First-principles data

At the r²SCAN level, an O atom (bonded to 4 Zn at 1.92 to 2.12 Å) in amorphous indium zinc oxide with an atomic In:Zn ratio of 1:3 (pristine, quenched model 7) (remark: such values missed their lab check; a learned potential made the glass) shows a ¹⁷O quadrupolar coupling constant C_Q of 1.81 MHz and a quadrupolar asymmetry parameter ηQ of 0.52.
At the PBEsol level, the band of the antisymmetric deformation of CH3 bonded to Hf (2 modes per cell) at the reacting site after the step O-H* + HfCp2Me2 → O-Hf(C5H5)2Me* + CH4 on (101) surface of α-cristobalite SiO₂ with 4.9 Q³ silanols/nm² (1.6 nm² supercell) (remark: not checked against measurements; the product may have lower forms) shows an infrared intensity per cell for polarization perpendicular to the surface of 3.7 km/mol.
According to HSE06 on r2SCAN geometries, an O atom (bonded to 1 In, 2 Ga and 1 Zn; 2.81 Å from the defect) at an O vacancy holding one H (charge -1; as H on metal; the missing O was bonded to 2 Ga and 1 Zn; nearest metals Ga at 1.6 Å, Zn at 1.7 Å, Ga at 1.9 Å, Ga at 2.9 Å and Zn at 3.4 Å) in a-InGaZnO (In:Ga:Zn = 1:3:2) (remark: such values missed their lab check; a learned potential made the glass; it may ionize in a larger cell; metals trap two of the electrons, and in HSE06 such forms are almost never as stable as charge +1) has a ¹⁷O quadrupolar coupling constant C_Q of 1.69 MHz.
According to PBEsol, the band of the rock of CH3 bonded to Si (the highest in wavenumber of 3 such; 3 modes per cell) at the reacting site after the step S-H* + SiMe3(NMe2) → S-SiMe3* + HNMe2 on SH/H-terminated Ge(100)-(2×1) (one of each per dimer, all SH on the same side of the dimer row) (1.3 nm² supercell) (remark: not checked against measurements; the product may have lower forms; rough, from few k-points) has an IR band intensity per simulation cell (sum over both field directions parallel to the surface) of 190 km/mol.
According to rev-vdW-DF2, an ordered monolayer of the amine C12H27N (R-NH2 → RNH2*, R = dodecyl) on clean GaN(10-10) surface (remark: not checked against measurements; a small difference, which magnifies errors; at one density or more, protons moved, so the layer isn't quite the equation's product) has a ΔE_rxn per additional molecule for a coverage change from 2.43 to 3.04 nm⁻² (exothermic if negative) of -3.9 eV and a ΔE_rxn per additional molecule for a coverage change from 3.04 to 4.06 nm⁻² (exothermic if negative) of -2.3 eV.
According to PBEsol on r2SCAN+rVV10 geometries, a free-standing (001) slab of polar orthorhombic (Pca21) ZrO₂ with 6 cation layers (Ps ∥ c, 1×2, 2 OH⁻ added on the face the polarization points toward and 2 H⁺ on the opposite face, 1 Al for Zr with 1 F for O per 53 Å² cell, dopants in the first cation layer at the face the polarization points away from) (remark: not checked against measurements) has a doping energy per Al atom with corundum Al2O3 and HF as reservoirs, forming monoclinic ZrO₂ and H₂O of -1.307 eV per Al.
At the r²SCAN level, a Ga atom (with a share of the trapped electrons; neighbours O at 1.87, 1.88 and 1.92 Å; nearest metal Ga at 2.41 Å; 2.88 Å from the defect) at interstitial H (charge -1; as a hydroxyl; nearest metals Ga at 2.6 Å, Ga at 2.7 Å, Ga at 2.8 Å, Ga at 2.9 Å and Ga at 3.0 Å) in amorphous In-Ga oxide (In:Ga = 1:5) (remark: a learned potential made the glass; metals trap two of the electrons, and in HSE06 such forms are almost never as stable as charge +1; includes a lasting rearrangement of the glass) shows a sphere-projected s population difference for the same atom (defective minus defect-free) of 0.10.
According to r²SCAN, an In atom (bonded to 5 O; 3.62 Å from the defect) at an O vacancy holding one H (charge +1; as H on metal; the missing O was bonded to 1 In, 1 Ga and 1 Zn; nearest metals Ga at 1.7 Å, Zn at 1.8 Å, In at 2.3 Å, Zn at 3.4 Å and In at 3.5 Å) in a-InGaZnO (In:Ga:Zn = 5:1:3) (remark: not checked against measurements; a learned potential made the glass; without the cell's charged background, about 0.2 eV higher per unit of positive charge; with the core hole its sign may differ) has an In 1s binding energy shift in the initial-state approximation, relative to the In mean in the pristine film of 0.10 eV and a ΔEB(In 1s, initial state) with respect to the same site in the defect-free cell of 0.05 eV.
According to LC-ωPBE-D3(BJ)/SMD//B3LYP-D4 with no outer waters, the aqueous conversion of [Ce(H2PO4)2(H2O)7]²⁺ (tricapped trigonal prismatic, singlet, ligand bound by 2 phosphoryl O, protonated at phosphoryl O ×4) to [Ce(H2PO4)(H3PO4)(OH)(H2O)5]²⁺ (dodecahedral, singlet, ligand bound by 2 phosphoryl O, protonated at phosphoryl O ×5) (balanced by liquid water; ligand, in any protonation state: phosphate) (remark: not checked against measurements) has a standard free energy change ΔG° at 25 °C of -15.6 kJ/mol.
At the optB88-vdW//rev-vdW-DF2 level, an Al(CH₃) adlayer on the Al/Cu-terminated (101) surface of θ-CuAl₂ (1.41 nm² surface supercell) (remark: not checked against measurements; at best metastable in rev-vdW-DF2) shows an E_f per adsorbate at 11.4 nm⁻² (average, referenced to Al(s), CH₄(g) and H₂(g)) of 0.54 eV.
At the LAK on r2SCAN geometries level, an O atom (bonded to 4 Zn; 3.69 Å from the defect) at an O vacancy (charge 0; the missing O was bonded to 1 Ga and 2 Zn; nearest metals Zn at 1.6 Å, Zn at 1.6 Å, Ga at 1.6 Å, Zn at 3.2 Å and Zn at 3.4 Å) in amorphous gallium zinc oxide with an atomic Ga:Zn ratio of 1:5 (remark: such values missed their lab check; a learned potential made the glass) shows a ¹⁷O quadrupolar coupling constant C_Q of 2.08 MHz.
At the r2SCAN+rVV10 level, the reaction Si2Cl6 → SiCl3* + SiCl3* (dissociative adsorption; SiCl3 = trichlorosilyl) on bare Si(100), with buckled dimers (p(2×2)) (1.18 nm² cell) shows a length of the new Si-Si bond in the product (shorter of two) of 2.33 Å and a length of the new Si-Si bond in the product (longer of two) of 2.34 Å.
At the HISS level, a Si dangling bond (backed by two N and one O) with an added SH near the Si₂N₂O/Si(001) interface (3.4 Å from interface 2 on the amorphous Si₂N₂O side) (remark: one site in one model; shallow levels aren't counted; a lower structure may be missing; its depth differs with its charge) shows a Fermi-level-independent charge state within the band gap of Si of 0.00 e.
At the r²SCAN level, a Zn atom (bonded to 4 O; 3.25 Å from the defect) at an O vacancy holding one H (charge +1; as H on metal; the missing O was bonded to 1 In, 1 Ga and 1 Zn; nearest metals Ga at 1.9 Å, In at 2.1 Å, Zn at 2.2 Å, Ga at 3.5 Å and Zn at 3.6 Å) in a-InGaZnO (In:Ga:Zn = 1:4:1) (remark: such values missed their lab check; a learned potential made the glass) shows a ⁶⁷Zn quadrupolar coupling constant C_Q of -19.4 MHz and a quadrupolar asymmetry parameter ηQ of 0.69.
At the harmonic transition-state theory on optB88-vdW//rev-vdW-DF2 level, the elementary step HCHO* → HCO* + H* on CH₂CHCH₂-covered Ir(111) with 2.9 preadsorbed CH₂CHCH₂ per nm² (1.03 nm² surface supercell) (remark: the same calculation in rev-vdW-DF2 missed its lab check on clean surfaces' barriers; the saddle is mainly another motion than the bond's breaking) shows a decadic logarithm of the forward rate coefficient in s⁻¹ at 200 °C of 11.4, a decadic logarithm of the forward rate coefficient in s⁻¹ at 300 °C of 11.6, a decadic logarithm of the forward rate coefficient in s⁻¹ at 400 °C of 11.7 and a log10 of the site-normalized backward rate constant in s⁻¹ at unit coverages, 300 °C of 5.6.
At the r²SCAN level, orthorhombic Ag₃Sn (Pmmn, No. 59) (D0a, axes ordered b < c < a, shear system (001)[010] with the remaining five stress components relaxed) shows a τ_true(γ = 1.4%) of 0.43 GPa, a τ_true(γ = 3.5%) of 1.05 GPa, a τ_true(γ = 7%) of 1.89 GPa, a τ_true(γ = 8.8%) of 2.19 GPa, a τ_true(γ = 10.5%) of 2.40 GPa and a τ_true(γ = 12.2%) of 2.47 GPa.
According to r²SCAN, C-doped GaP (F-43m, 3.9×10²⁰ cm⁻³, 1.56% of Ga sites substituted) (neutral dopants arranged periodically, fixed undoped r2SCAN cell, without spin-orbit interaction) (remark: not checked against measurements) has a computed shift in bandgap energy from the undoped to the doped crystal (host-like band edges) of -0.035 eV.
At the HSE06 on r2SCAN geometries level, an O atom (bonded to 3 Ga; 3.99 Å from the defect) (the lower in coupling of 2 such) at interstitial H (charge +1; as a hydroxyl; nearest metals Ga at 2.3 Å, Ga at 2.4 Å, Ga at 2.5 Å, Ga at 2.6 Å and Ga at 3.4 Å) in amorphous gallium zinc oxide with an atomic Ga:Zn ratio of 5:1 (remark: such values missed their lab check; a learned potential made the glass; includes a lasting rearrangement of the glass) shows a ¹⁷O quadrupolar coupling constant C_Q of 4.97 MHz.
At the G0W0@ωB97X-D3(BJ)//ωB97X-D3(BJ) level, gaseous BH2(NEt2) (name: (diethylamino)borane) shows an EB of occupied level 13 (numbered from the HOMO, degenerate levels grouped) of 19.9 eV.
At the r2SCAN+rVV10 level, the reaction Ti-O + CH3OH → Ti-OCH3 + H-O of one molecule with one Ti-O bond in amorphous-phase TiO₂ (one bond selected for low ETS, r = 1.84 Å, CN(attacked Ti) = 6 O, CN(leaving O) = 2 Ti, θ(Ti–O–Ti) = 101°) (remark: this method missed its lab check on reaction energies; a learned potential made the glass; other bonds change too; the search is unsure in glasses with a metal; includes a lasting rearrangement of the glass) shows a ΔGr (T = 25 °C, pi = 1 bar for every gas) of 0.66 eV, a ΔGr (T = 400 °C, pi = 1 bar for every gas) of 1.41 eV and a ΔGr (T = 900 °C, pi = 1 bar for every gas) of 2.37 eV.
According to r²SCAN, indium in place of an tungsten atom in amorphous W₂C (arithmetic mean over sites) (remark: not checked against measurements; a learned potential made the glass) has a substitutional formation energy referenced to bulk In and bulk W of 1.76 eV.
According to LAK on r2SCAN geometries, an H atom (of a hydroxyl; nearest O at 0.980 and 1.84 Å; its O has Zn at 1.88 Å (which has 4 O), In at 2.11 Å (6 O)) at interstitial H (charge -1; as a hydroxyl; nearest metals Zn at 2.3 Å, Ga at 2.5 Å, In at 2.7 Å, In at 3.0 Å and Ga at 3.1 Å) in amorphous In-Ga-Zn oxide (In:Ga:Zn = 2:3:1) (remark: such values missed their lab check, which had only other elements; a learned potential made the glass; it may ionize in a larger cell; metals trap two of the electrons, and in HSE06 such forms are almost never as stable as charge +1; includes a lasting rearrangement of the glass) has a ²H quadrupole coupling C_Q (eQV_zz/h) of 0.245 MHz and a quadrupolar asymmetry parameter ηQ of 0.07.
At the r²SCAN level, an As dangling bond (backed by two Ga and one Al) with added OH near the interface of Al2O3 on As-terminated GaAs(001) (in the GaAs layer, 1.0 Å from its lower arsenic-terminated (001) boundary with Al₂O₃ (interface 2)) (remark: one site in one model; shallow levels aren't counted; a lower structure may be missing; the passivant also bonds to other atoms) shows an equilibrium defect charge state across the full band gap of GaAs of 0.00 e.
At the harmonic transition-state theory on RPBE//rev-vdW-DF2 level, the reaction Ru(chd)(CO)3* → Ru(chd)(CO)2* + CO* on Ru/Si-terminated CsCl-type RuSi(110) (chd: 1,3-cyclohexadiene) (remark: the reactant is unbound in this method, so this means little) shows a decadic logarithm of the forward rate coefficient in s⁻¹ at 200 °C of 8.9, a decadic logarithm of the forward rate coefficient in s⁻¹ at 300 °C of 9.6 and a decadic logarithm of the forward rate coefficient in s⁻¹ at 400 °C of 10.1.